First-principles data

Crystal; Symmetry; Theory; Remark; Highest-frequency Γ mode without LO–TO splitting [cm⁻¹]
CaNi2P2; I4/mmm; DFT-PBEsol; without LO-TO splitting; 381